Crystal & Space group & Case & Theory & Work function φ [eV] \\
\hline
Sn$_{2}$Cu$_{2}$AuPd (100) & #107 & 6.0 Å film & DFT-PBE & 4.55 \\